{"formula": "aqueous-phase ligand exchange between [MoO(OH)3(H2O)] and C5H8O2 yielding [MoO(C5H7O2)(OH)2(H2O)] + H2O", "case": "ligand, in any protonation state: acetylacetonate", "xc": "r2SCAN-D4/SMD//B3LYP-D4 with no outer waters", "remark": "not checked against measurements, and ωB97M-V/SMD's mean absolute error on binding constants is 9.3 log units", "logarithmic equilibrium constant log K at 25 °C": 7.1}